Calculated properties

At the DD-r2SCAN level, a Sr–H defect pair (Sr_Zr–H_i) in m-ZrO2 (lowest-energy configuration for each charge state) (remark: the pair may not be bound; not checked against measurements) shows a charge-state -3 relaxation volume, Fermi level pinned to the valence band edge of 18.5 Å³, a trace of the relaxation volume tensor for q = -3, EF at the CBM of 17.6 Å³, a strain derivative of the defect formation energy, dE_f/dε, for biaxial tension in the (001) plane, q = -3, EF at the VBM of -302 meV/% and a formation energy strain slope, uniaxial tension ∥ [100], q = -3, EF − E_VBM = 0 of -187 meV/%.
At the DFT-HSE06 level, V_Al near the SiO2/Al0.25Ga0.75N interface on the polar faces of Al0.25Ga0.75N (0.6 Å into the Al0.25Ga0.75N from interface 1, the metal face, (0001), of Al0.25Ga0.75N against SiO2, at a site bonded to 3 N + 1 O) (remark: one site in one model; shallow levels aren't counted; the defect moves or rebonds away from this site; includes a wider rearrangement of the stack) shows a stable charge state at the VBM of Al0.25Ga0.75N of 3 e and a q(EF = E_CBM), Al0.25Ga0.75N of -3 e.
According to DFT-HSE06, an In-on-P antisite defect in cubic InP (F-43m, #216) (charge +2, spin 1, about C3v symmetry, nucleus: In with 4 P at 2.54 to 2.57 Å, 6.49 Å from the atom with the most spin, mean of 6 alike) (remark: the ground state is unsure; the isotropic part lacks core polarization) has an isotropic part of the ¹¹⁵In hyperfine interaction of 18.8 MHz and an anisotropic ¹¹⁵In hyperfine interaction constant b (A∥ = a + 2b) of 3.33 MHz.
According to PBE0-D3(BJ)//ωB97X-D3(BJ), the gas-phase ligand-exchange reaction WO2(CH3)Cl + Al(CH3)3 → WO2(CH3)2 + Al(CH3)2Cl (remark: not checked against measurements; the saddle lies below the separated products) has a Δ‡H at 298 K (singlet PES, referenced to separated reactants) of -51.9 kJ/mol.
According to DFT-HSE06, O_i near the Al2O3/GaAs(001) interface with Ga termination (1.4 Å into the amorphous Al2O3 from interface 2, the lower cation-terminated (001) face of GaAs against Al2O3, bonded to 1 Al + 1 O at charge 0, bonded to 1 Al + 1 Ga at charge -2, Fermi level at the VBM of GaAs, against O2 molecules) (remark: one site in one model; not checked against measurements) has a defect formation energy in charge state 0 of 0.69 eV and a defect formation energy in charge state -2 of 0.03 eV.
According to DFT-r2SCAN, F migration by the interstitial mechanism in Ti5Si3 (P63/mcm) (remark: not checked against measurements) has an activation barrier for 3D migration neglecting zero-point vibrational energy of 4.44 eV and an activation barrier for 3D migration including zero-point vibrational energy of 4.44 eV.
According to DFT-r2SCAN, an O atom (bonded to 4 In; 3.00 Å from the defect) at interstitial H (charge -1; as H on metal; nearest metals In at 1.9 Å, In at 1.9 Å, In at 3.1 Å, In at 3.3 Å and Zn at 3.4 Å) in a-In-Zn-O (cation ratio In:Zn = 5:1) (remark: not checked against measurements; a learned potential made the glass; usually not the lowest form at this charge; without the cell's charged background, about 0.2 eV higher per unit of positive charge; with the core hole its sign may differ) has an initial-state O 1s core-level binding energy shift relative to the O average in the defect-free film of -0.41 eV and an O 1s binding energy shift without final-state effects, relative to the same atom in the absence of the defect of -0.17 eV.
At the r2SCAN+rVV10 level, the band of the antisymmetric N-H stretch of NH2 bonded to Si (one mode per cell) at the reacting site after the step Ru(dmbd)(CO)3 → Ru(dmbd)(CO)2* + CO (dmbd = 2,3-dimethylbutadiene) on (0001)-oriented β-Si3N4 with 6.0 NH2 and 6.0 NH surface species per nm² (1.5 nm² supercell) (remark: such values missed their lab check in r2SCAN+rVV10; the product may have lower forms) shows a harmonic normal-mode frequency of 3562 1/cm, an anharmonic wavenumber ν̃_anh (Morse approximation) of 3404 1/cm and a harmonic frequency with H replaced by D of 2623 1/cm.
At the RPBE//r2SCAN+rVV10 level, the reaction Zn* + 2 F* + 2 CH3CN(g) → Zn vacancy + ZnF2(CH3CN)2(g) at a top Zn atom (originally bonded to 5 F) on (110)-oriented ZnF2 surface (surface unit cell of 1.65 nm²) (remark: not checked against measurements) shows an energy of the overall reaction per atom removed of 1.33 eV.
According to DFT-HSE06, a C–La defect pair (C_O–La_Hf) in monoclinic HfO2 (4-fold Hf-coordinated O site, mean distance 2.20 Å, total magnetic moment 1 μB for q = -2 and 0 μB for q = -3, metastable configuration for q = -3) (remark: the pair isn't bound at some charges; the host also self-traps holes; such barriers missed their lab check, and real ones can be far lower) has a classical hole-capture energy barrier from the crossing of the configuration-coordinate curves, initial charge -3 of 2.49 eV and a Marcus barrier for hole capture in charge state -3 of 2.40 eV.
According to rev-vdW-DF2, HCHO adsorbed on Mo(110) precovered with 6.2 I per nm² (1.12 nm² cell) (remark: this method missed its lab check on clean surfaces) has a binding energy to the surface (negative if bound) of -1.42 eV and a change in adsorbate binding energy from the clean surface (positive = weakened, negative = strengthened) of 0.97 eV.
According to a mean-field microkinetic model on rev-vdW-DF2 (worse than guessing on published processes), thermal ALD of Mo5Si3 on Si-terminated Mo5Si3(110) from Mo((CH3)3CN)2(N(CH3)2)2, then SiH3Cl (doses: 10 Pa for 2 s then 100 Pa for 10 s, with 5 s purges) (remark: this model missed its lab check; growth from the precursor alone may be false; the model has no sink for the precursor's carbon, so any that stays limits growth; some by-products' volatility is assumed; saturation is unsure, as dense layers rebuild the surface; no growth of Mo5Si3, with solid Si3N4 favoured; that may be false, as this functional puts deposition too far uphill; not yet steady) has a net Mo GPC at 300 °C of 0.012 atoms/nm² and a net Si GPC at 300 °C of 0.025 atoms/nm².
At the r2SCAN on HSE06 geometries level, an Y substitutional on La in A-type La2O3 (charge -1, spin 1/2, about Cs symmetry, nucleus: La with 7 O at 2.37 to 2.90 Å, 3.73 Å from the atom with the most spin, mean of 2 alike) (remark: the defect's images may have set the spin's place) shows a Voronoi spin population of the atom of 0.074 electrons.
According to rev-vdW-DF2, TiBr4 adsorbed on Al-terminated γ-TiAl(110) precovered with 3.7 CH3CH(CH2)CH3 per nm² (1.37 nm² surface supercell) (remark: this method missed its lab check on clean surfaces; the surface itself rearranges; the program warned about an electronic state; an adsorbed state may be short-lived; may include a further rebuilding of the surface) has a binding energy to the surface (negative if bound) of -0.43 eV.
According to HSE06 on r2SCAN geometries, an O atom (neighbours Ga at 1.99 Å (which has 6 O), Ga at 2.01 Å (4 O), Zn at 2.08 Å (4 O), Ga at 2.17 Å (5 O); 2.62 Å from the defect) at an O vacancy (charge +1; the missing O was bonded to 2 Ga and 1 Zn; nearest metals Ga at 1.7 Å, Ga at 1.8 Å, Zn at 2.1 Å, Zn at 3.1 Å and Ga at 3.3 Å) in a-Ga-Zn-O (cation ratio Ga:Zn = 2:1) (remark: a learned potential made the glass; this form is never the stable one in HSE06) has a Ns↑ − Ns↓ in the atom's PAW sphere of 0.010 electrons and a p-orbital spin population in the atom's PAW sphere of 0.090 electrons.
According to HISS, a Tc substitutional on Ti in rutile TiO2 (total magnetic moment 3 μB for q = 0 and 2 μB for q = -1) (remark: a lower electronic state was found; depends on the cell's size; such values missed their lab check) has an E_opt (vertical), electron photoionization to the conduction band from charge -1 of 1.59 eV.
According to r2SCAN with a full core hole, a random O atom in amorphous InGaZnO_x (In/Ga/Zn molar ratio 3/2/1) (non-defective) (remark: such values missed their lab check; a learned potential made the glass) has an O K-edge onset (σ = 0.25 Mb, 1 eV broadening, calibrated to expt. ZnO peak, avg. of 64 sites) of 531.95 eV, a photon energy at which the O K-edge absorption cross-section rises to 0.25 Mb (lowest of 64 sites, 1 eV broadening, calibrated on the experimental ZnO peak) of 530.86 eV, a highest O K-edge XAS onset energy among 64 sites (at a cross section of 0.25 Mb, broadened by 1 eV, aligned to the experimental ZnO peak) of 532.92 eV, a 1σ width of the distribution of O K-edge absorption onset energies over 64 sites of 0.45 eV, an average O K-edge NEXAFS onset energy (16 sites each bonded to 2 In and 1 Ga, 0.25 Mb cross-section criterion, 1 eV broadening, aligned using the experimental ZnO peak) of 531.84 eV and an average O K-edge NEXAFS onset energy (6 sites each bonded to 2 In and 2 Ga, 0.25 Mb cross-section criterion, 1 eV broadening, aligned using the experimental ZnO peak) of 532.31 eV.
According to r2SCAN+rVV10, the band of the O-H stretch of OH bonded to Si (one mode per cell) at the reacting site after the step O-HfBr3* + NH3 → O-HfBr2(NH2)* + HBr (earlier: HfBr4 binds at O-H and loses Br as HBr) on hydroxylated α-cristobalite SiO2(101) (single silanols, 4.9 OH/nm²) (1.6 nm² supercell) (remark: the product may have lower forms) has a mean bond length ⟨r⟩ of the stretching bonds of 0.961 Å and a longitudinal Cartesian force constant between the bonded atoms of 50.1 eV/Å².
According to DFT-r2SCAN, MgZnO2 (Pmc21) with Ta on 6.25% of the Mg sites (1.3×10²¹ cm⁻³) (ordered alloy, periodic array of neutral dopants, at the undoped r2SCAN lattice, site symmetry 1, no spin-orbit coupling) (remark: not checked against measurements; another form is close in energy, and other methods may prefer it) has a doped-to-undoped band velocity ratio at the Fermi surface, corrected for supercell band folding of 0.78, an unfolded spectral weight at the Fermi level of 75 %, a Ta band character at EF of 16 % and a fraction of the band on the replaced host atom prior to doping, at the Fermi surface of 0.6 %.
At the r2SCAN+rVV10 level, antipolar orthorhombic (Pbca) Hf0.5Zr0.5O2 with Eu on 12.5% of the cation sites and compensating vacancies on 3.12% of the O sites (stress-free, one quasi-random Hf14Zr14Eu4O62 cell) shows a mean Eu charge state from Bader partitioning, positive for electron loss of 2.21 e, a mean Hf charge state from Bader partitioning, positive for electron loss of 2.72 e, a mean Zr charge state from Bader partitioning, positive for electron loss of 2.68 e and a mean O charge state from Bader partitioning, positive for electron loss of -1.36 e.
At the HSE06//r2SCAN+rVV10 level, 4H-SiC(000-1) with one H per top C atom, after an uptake of 2.0 H nm⁻² (surface unit cell of 0.98 nm²) (remark: a rebuilt layer, which a real surface needn't reach; on the hexagonally stacked one of this polytype's two terraces; r2SCAN+rVV10 missed its lab check on level shifts) shows a ΔE_vac vs. the unmodified surface (referenced to the potential deep in the slab) of 0.23 eV.
According to ωB97X-D3(BJ), the product complex of the gas-phase protolysis MoHCp(CO)3 + N2H4 → MoH(NH2NH)(CO)3 + CpH (spin singlet) has an entropy with respect to the infinitely separated reactants (298 K, 1 bar) of -161.3 J/(mol K) and an overall charge on the first reactant's atoms by Hirshfeld (stockholder) partitioning of 0.01 e.
According to r2SCAN+rVV10, a perovskite SrZrO3 supercell of 8 formula units with 1 Zr replaced by Sc and another 1 by Nb (minimum-energy configuration among those examined, no residual stress, sp. gr. P-1) (remark: not checked against measurements) has a proportion of the valence band edge derived from oxygen states of 0.94, a Nb contribution to the conduction band minimum of 0.56, a Zr contribution to the conduction band minimum of 0.29 and an O contribution to the conduction band minimum of 0.12.
At the DFT-r2SCAN level, Cr on Sn's site in rutile SnO2 (P42/mnm) (in its lowest form at each charge) (remark: the supercell may bias an open shell's anisotropy; not checked against measurements) shows a rate of change of formation energy with (001) in-plane biaxial tensile strain at charge 0 of 113 meV/% and a strain derivative of the defect formation energy under uniaxial tension along [100], charge state 0 of 23 meV/%.
At the r2SCAN+rVV10 + harmonic transition-state theory on rescaled rev-vdW-DF2 geometries and vibrations level, penetration of atomic chlorine into the silicon-terminated (10-12) surface of NbSi2 (chlorine coverage 1.0 nm⁻², from the most favorable site on the surface to the most favorable one at most 2.15 Å beneath it) (remark: not checked against measurements; a host atom moved far off its site; a lower route may have been missed; rough, as the saddle is mainly a motion of other atoms) shows a decimal logarithm of the rate constant k in reciprocal seconds at 200 °C of -63.8, a decimal logarithm of the rate constant k in reciprocal seconds at 300 °C of -50.5 and a decimal logarithm of the rate constant k in reciprocal seconds at 400 °C of -41.2.
At the harmonic transition-state theory on r2SCAN+rVV10//rev-vdW-DF2 level, AlH(CH3)2* → AlH(CH3)* + CH3* over RhAl(110) terminated by Al and Rh, CH3 precoverage 7.9 nm⁻² (1.01 nm² surface supercell) (remark: the same calculation in rev-vdW-DF2 missed its lab check on clean surfaces' barriers; the surface itself rearranges; the layer rearranges into a higher form than its reference, and a lower one may exist) shows a log10(k1/s⁻¹), forward step, T = 200 °C of -0.2, a log10(k1/s⁻¹), forward step, T = 300 °C of 1.6, a log10(k1/s⁻¹), forward step, T = 400 °C of 2.8, a log10 of the reverse reaction rate per site in s⁻¹ at unit coverages and 300 °C of 0.1 and a log10 of the reactive sticking probability at 300 °C, assuming no blocking by the layer of -10.3.
At the CCSD(T)//ωB97X-D3(BJ) level, the gas-phase dissociative ionization e⁻ + AsH(NEtMe)2 → As(NEtMe)2⁺ + H + 2 e⁻ (remark: not checked against measurements) shows a minimum energy thermochemically required for the reaction at 0 K of 8.53 eV.
According to optB88-vdW//rev-vdW-DF2, the reaction Si(CH3)2* → SiCH3* + CH3* on Pt(111) (remark: not checked against measurements) has an energy of reaction with all species adsorbed separately of -0.41 eV.
According to DD-PBE0 on r2SCAN geometries, an interstitial metal atom, Ag, in a-SiN:H with hydrogen concentration of 20 at.% (charge state q = +2, electron chemical potential at midgap, average over the cells' most stable sites) (remark: not checked against measurements; the glass is a bond-switching model; charge or spin leaves the guest in some cells; the glass settled further in some cells; the guest binds to a flaw of the glass in some cells) has a solution energy (atomic Ag reference) of 1.59 eV.
According to DFT-HSE06, oxygen-vacancy–hydrogen complex near the amorphous HfO2/amorphous SiO2 interface (model no. 2) (0.3 angstroms inside the HfO2 (amorphous) from interface 1) (remark: one site in one model; a lower structure may be missing; not checked against measurements) has an EB, positive when bound, relative to interstitial H 3.9 Å deep in amorphous SiO2, EF at the centre of the amorphous HfO2 gap of -0.05 eV.
According to DFT-r2SCAN, a Zn atom (bonded to 5 O; to 4 O without the defect; 2.50 Å from the defect) at interstitial H (charge -1; as a hydroxyl; nearest metals Zn at 2.5 Å, Ga at 2.5 Å, Ga at 2.6 Å, Ga at 2.6 Å and Ga at 2.8 Å) in a-Ga-Zn-O (cation ratio Ga:Zn = 5:1) (remark: not checked against measurements; a learned potential made the glass; metals trap two of the electrons; without the cell's charged background, about 0.2 eV higher per unit of positive charge; with the core hole its sign may differ) has an initial-state Zn 1s core-level binding energy shift relative to the Zn average in the defect-free film of -0.15 eV and a Zn 1s binding energy shift without final-state effects, relative to the same atom in the absence of the defect of -0.56 eV.
According to ωB97X-D3(BJ), gaseous AsMe2(OtBu) (name: (tert-butoxy)dimethylarsine) has a ZPE correction of 5.473 eV.